Calculated properties

| Crystal | Case | Functional | Remark | E_sol, Sm from bixbyite Sm2O3, monoclinic HfO2 given off [eV per Sm] | Absolute change on doping in the vacuum-level difference between the two faces [eV] |
|---|---|---|---|---|---|
| vacuum-separated HfO2 (001) slab containing 6 cation layers and constructed from the monoclinic structure (space group P21/c) | 2×1 cell, bare faces, 2 samarium in place of hafnium and 1 oxygen vacancy per 53 Å² cell, dopants in the middle layers | r2SCAN on r2SCAN+rVV10 geometries | not checked against measurements; the doped film is only metastable | 0.876 | 0.56 |